## Mo3WS8 [Imm2], neutral W-on-Mo antisite (site 1 of 2), 24-atom cell, from the pure elements
r2SCAN results
remark: doubtful: it includes the strain energy of another functional's geometry
defect formation energy: 0.22 eV

## ordered Mg0.5Zn0.5O (10-10) [R-3m], film thickness 4.4 Å
PBE+D3(BJ) results
E_vac − E_CBM: 3.25 eV